DFT results

Task: estimate the PET-OMat-S (machine-learned potential) result for LaYCu4Si4 (space group Cmmm).
Answer: V/N 16.5 A^3/atom

Task: estimate the r²SCAN result for CaCrS2 (space group P4/nmm).
Answer: V/N 21.8 A^3/atom